Calculated properties

crystal  space group  case  method  remark  result
α-cristobalite SiO2(101) with 4.9 single silanols per nm²  -  band of the antisymmetric Si-O stretch of O bonded to two Si (one mode per cell) at the reacting site before the step O-SiMe3* + SiCl4 → O-SiCl3* + SiMe3Cl (earlier: SiMe3(NMe2) binds at O-H and loses NMe2 as HNMe2), 1.6 nm² cell  r2SCAN+rVV10  such values missed their lab check in r2SCAN+rVV10  harmonic wavenumber 1085 1/cm; harmonic vibrational frequency upon H-to-D isotopic substitution 1085 1/cm
bare (110)-oriented Mo  -  band of the up-and-down vibration of H bonded to three Mo (mixed with the in-plane vibration of H bonded to three Mo; one mode per cell) at the reacting site after the step H2O → OH* + H* (H2O dissociates at a bond to H), cell covering 1.1 square nanometres  r2SCAN+rVV10  such values missed their lab check in r2SCAN+rVV10; the product may have lower forms  harmonic wavenumber 1269 1/cm; harmonic vibrational frequency upon H-to-D isotopic substitution 898 1/cm
cubic Y2O3  -  N_O–Si_Y, charge +3, C1 symmetry, local vibrational mode: the 2nd highest of 5  RPBE at r2SCAN's lattice  its lab check passed, but had no case like this  harmonic wavenumber 877 1/cm
bare (0001)-oriented Ru  -  band of the symmetric Ru-N stretch of N bonded to two C and two Ru (mixed with the motion of the slab's own bonds; one mode per cell) at the reacting site before the step NMe2* → MeN=CH2* + H* (earlier: NMe2 is adsorbed alone), cell covering 1.0 square nanometres  DFT (PBEsol)  such values missed their lab check in r2SCAN+rVV10  harmonic wavenumber 316 1/cm
(2×1) Si(001) with H termination everywhere else  -  band of the antisymmetric Si-C stretch of C bonded to four Si (mixed with the Si-Cl stretch of Cl bonded to Si; the lower in wavenumber of 2 such; one mode per cell) at the reacting site after the step SiH2Cl2(g) → SiH2Cl* + Cl* (at the two atoms of one dimer (bare Si and bare C)), cell covering 2.4 square nanometres  rev-vdW-DF2  the product may have lower forms  harmonic wavenumber 571 1/cm
a-HfO2 terminated by OH at an areal density of 6.7 nm⁻²  -  band of the antisymmetric Hf-O stretch of OH bonded to two Hf (one mode per cell) at the reacting site after the step O-H* + HfCl4 → O-HfCl3* + HCl, cell covering 1.2 square nanometres  DFT (PBEsol)  such values missed their lab check in r2SCAN+rVV10; one small patch, and a learned potential made the glass; the product may have lower forms  harmonic wavenumber 516 1/cm
wurtzite GaN  P63mc  Li on Ga's site next to Si on Ga's site, charge 0, Cs symmetry, local vibrational mode: the 9th highest of 11, in a phonon gap  r2SCAN meta-GGA  its lab check passed, but had no case like this  harmonic wavenumber 400 1/cm; harmonic frequency with the defect's ²⁸Si replaced by ³⁰Si 394 1/cm
amorphous Si3N4 with 4.3 NH2 and 4.3 NH per nm²  -  gain peak (mostly the symmetric N-H stretch of weakly hydrogen-bonded NH2 bonded to Si) in the infrared difference spectrum (after less before, reacting groups only, field normal to the surface, 20 cm-1 line width) of the step N-H* + SiMe3(NMe2) → N-SiMe3* + HNMe2, 1.2 nm² cell  r2SCAN+rVV10  such values missed their lab check in r2SCAN+rVV10; one small patch, and a learned potential made the glass; the product may have lower forms  harmonic wavenumber 3421 1/cm
wurtzite AlN  P6_3mc, #186  Sc_Al–N_i, charge -3, Cs symmetry, local vibrational mode: the highest of 3, mostly of atoms other than the defect's N  HSE06 at r2SCAN's lattice  -  vibrational wavenumber in the harmonic approximation using a cell with 72 sites and a single k point 1077 1/cm
a-InGaZnO4 terminated by OH at an areal density of 6.9 nm⁻²  -  band of the bend of OH bonded to Ga and In (mixed with the bend of OH bonded to two Zn; the lower in wavenumber of 2 such; one mode per cell) at the reacting site before the step O-H* + HfCl4 → O-HfCl3* + HCl, cell covering 1.2 square nanometres  DFT (PBEsol)  such values missed their lab check in r2SCAN+rVV10; one small patch, and a learned potential made the glass  harmonic wavenumber 837 1/cm
H-terminated Ge(100)-(2×1) (one H per dimer atom)  -  band of the N-C stretch of CH3 bonded to N (mixed with the C-C stretch of CH3 bonded to C; the lower in wavenumber of 2 such; 3 modes per cell) at the reacting site after the step Ge-H* + Hf(NEtMe)4 → Ge-Hf(NEtMe)3* + HNEtMe, cell covering 1.3 square nanometres  rev-vdW-DF2  the product may have lower forms  intensity-weighted harmonic frequency ΣI_iω_i/ΣI_i 992 1/cm
amorphous Al2O3 with 7.2 OH per nm²  -  band of the O-H stretch of OH bonded to Al (the lower in wavenumber of 2 such; one mode per cell) at the reacting site before the step O-H* + HfCl4 → O-HfCl3* + HCl, 1.1 nm² cell  r2SCAN+rVV10  such values missed their lab check in r2SCAN+rVV10; one small patch, and a learned potential made the glass; other bonds also changed, which the equation doesn't show  harmonic wavenumber 3850 1/cm; anharmonic wavenumber estimated from a Morse potential 3665 1/cm; harmonic vibrational frequency upon H-to-D isotopic substitution 2803 1/cm